First-principles data

crystal, space group, theory, mean atomic volume [Å3/atom]
Mg2Cd4TeSSe4, C2/m, N12, 22.1
LiSrIrH6, F-43m, r²SCAN, 10.9